First-principles data

gas-phase DEA reaction SnHBr + e⁻ → SnBr⁻ + H
functional: CCSD(T)//ωB97X-D3(BJ)
remark: not checked against measurements
thermochemical threshold at 0 K: 1.06 eV

film of SiO<sub>2</sub> on (110) Si<sub>0.75</sub>Ge<sub>0.25</sub> fully strained to Si, interstitial H (charge -1; at the interface; nearest its centre are H at 0.0 Å, Si at 1.5 Å and O at 2.7 Å) in a stack
functional: PBEsol on HSE06 geometries
remark: atoms' shifts narrowly missed their lab check; one small model of the interface
defect-induced Si 2p XPS binding energy shift in the initial-state approximation for the one atom of the lower-valued of 2 types located 3.7 Å from the center of the defect: -0.26 eV
defect-induced Si 2p BE shift without final-state effects (one atom 3.7 Å from the defect center, higher signed value of the 2 site types there): -0.11 eV
defect-induced initial-state Si 2p core-level shift for one atom 3.9 Å from the defect center: -0.14 eV